DFT results

Formula & Symmetry & Functional & Largest As–ligand distance in the first coordination shell [Å] \\
\hline
InAl2As3 (indium aluminum arsenide) & Imm2 & DFT-r2SCAN & 2.645 \\